First-principles data

r2SCAN run on hexagonal silicon carbide (P6₃mc), C_Si at the Si core of the vacancy-type Frank partial dislocation, 4H polytype, b = 1/4[0001], ξ along ⟨11-20⟩, faulted (0001) plane, lowest-energy core among those searched, 12.3 Å line length per defect finished: d_NN(C), bulk, q = 0 = 1.67 Å, net charge on the carbon atom from Löwdin population analysis, for the bulk defect with total charge 0 = 0.11 e, relaxation volume in the bulk, charge state 0 = -9.8 Å^3
r²SCAN+rVV10//rev-vdW-DF2 run on CHC(O)CCHCO adsorbate on Ir(100) (remark: the same calculation in rev-vdW-DF2 missed its lab check) finished: E_f [CH₄(g)/H₂O(g)/H₂(g) reference] = 5.84 eV
r2SCAN run on monoclinic gallium(III) oxide, Ge_Ga-Al_Ga pair, defect charge +1, Ga sites with CN = 6 (host Ga–O 1.94–2.07 Å) and CN = 4 (host Ga–O 1.84–1.87 Å) finished: QTAIM charge of a single O atom 0.8 Å away from the defect centre = -1.37 e, 2-atom average QTAIM charge for the lower-valued of 2 kinds of O site 2.2 Å from the defect centre = -1.39 e, net Bader charge of one oxygen atom located 2.2 Å from the center of the defect, for the higher-valued of 2 kinds of site there = -1.29 e, Bader charge of one Ga atom 2.7 Å from the defect center (lower value of the 2 types at that distance) = 1.91 e, net Bader charge of one gallium atom located 2.7 Å from the center of the defect, for the higher-valued of 2 kinds of site there = 2.00 e, O Bader charge averaged over 2 atoms located 2.9 Å from the center of the defect = -1.38 e
PBEsol on HSE06 geometries run on monoclinic HfO2 (P21/c), Sn on Hf's site next to W on Hf's site, charge -2, spin 1, about C1 symmetry, nucleus: O with 3 Hf at 2.08 to 2.35 Å and 1 W at 2.21 Å, 2.21 Å from the atom with the most spin finished: a_iso(¹⁷O) = -0.33 MHz, anisotropic ¹⁷O hyperfine coupling constant b (A∥ = a + 2b) = -2.33 MHz, ¹⁷O quadrupole coupling constant = -1.89 MHz, Voronoi spin population of the atom = 0.051 electrons
r²SCAN+rVV10 run on single Cl atom interacting with a perfect free-standing monolayer of 1H-MoS₂ (remark: r2SCAN+rVV10 missed the one such barrier measured; bonds of the sheet break open; new bonds form within the sheet) finished: TS energy for crossing the sheet (free-atom reference) = 7.08 eV, energy at the through-sheet transition state with respect to half a Cl₂ molecule = 8.37 eV
r2SCAN run on amorphous In-Ga-Zn oxide (In:Ga:Zn = 5:1:3), O atom (bonded to 3 In and 1 Ga; 3.26 Å from the defect) at interstitial H (charge +1; as a hydroxyl; nearest metals In at 2.6 Å, In at 2.6 Å, In at 2.7 Å, In at 2.7 Å and In at 2.8 Å) (remark: not checked against measurements; a learned potential made the glass; without the cell's charged background, about 0.2 eV higher per unit of positive charge; with the core hole its sign may differ) finished: O 1s BE shift (initial state only) vs. mean O BE of the defect-free film = -0.34 eV, initial-state O 1s core-level binding energy shift relative to the same atom in the defect-free structure = -0.04 eV
harmonic transition-state theory on RPBE//rev-vdW-DF2 run on (CH₃)₃CNH₂* → (CH₃)₃CNH* + H* step on Mo(110) with a PhCH3 precoverage of 1.1 nm⁻², lateral cell area: 1.75 nm² (remark: any barrier to entering the layer is left out; may be too fast, as any rise to the separated fragments isn't counted) finished: log10 γ (reaction probability per gas-phase collision with the surface, no blocking by the layer, 300 °C) = -9.7
r2SCAN run on clean Si(100)-p(2×2) buckled-dimer surface after addition of 10.2 Cl atoms per nm², recoil ejection of Si from the surface, kick along the outward normal to the Si atom and not to its ligands, which has 1 Si-Si and 3 Si-Cl bonds to the surface or its ligands and lies 1.03 Å below the highest atom, 1.18 nm² cell at 0 K (remark: this method missed its lab check on differences between elements' cohesive energies) finished: energy required to fully detach neutral Si without re-optimisation of any atomic positions = 12.82 eV
r²SCAN-D4//ωB97X-D3(BJ) run on the gas-phase ligand exchange WCl6 + Al(N(CH3)2)3 → W(N(CH3)2)Cl5 + Al(N(CH3)2)2Cl (remark: not checked against measurements) finished: enthalpy of reaction at 298 K = -114.0 kJ mol⁻¹
DD-PBE0 on HSE06 geometries run on zinc-blende gallium phosphide (F-43m, #216), Tc on the Ga site, charge -1, spin 1/2, about C3v symmetry, nucleus: Tc with 4 P at 2.29 to 2.33 Å, part of the defect and with the most spin (remark: transition-metal guests' couplings missed their lab check; the orbital term is left out, and may be large) finished: a_iso for technetium-99 = -92.3 MHz, ⁹⁹Tc dipolar hyperfine constant b (A∥ = a + 2b) = 100 MHz
HSE06 on r²SCAN geometries run on amorphous In-Zn oxide (In:Zn = 5:1), O atom (bonded to 3 In and 1 Zn; 2.74 Å from the defect) at an O vacancy holding one H (charge +1; as H on metal; the missing O was bonded to 3 In; nearest metals In at 1.9 Å, In at 2.0 Å, In at 2.1 Å, In at 3.6 Å and In at 3.7 Å) (remark: such values missed their lab check; a learned potential made the glass; the sign means little, as η is near 1) finished: ¹⁷O quadrupole coupling C_Q (eQV_zz/h) = 3.32 MHz
r²SCAN+rVV10 run on pristine β-Si₃N₄(0001), gain peak (mostly the antisymmetric C-H stretch of CH3 bonded to N; the lower in wavenumber of 2 such) in the infrared difference spectrum (after less before, reacting groups only, field normal to the surface, 20 cm-1 line width) of the step SiMe3(NMe2) → SiMe3* + NMe2*, A_cell = 1.5 nm² (remark: not checked against measurements; the product may have lower forms) finished: IR band strength gained per cell, quoted for a single line with the same peak height = 6.0 km/mol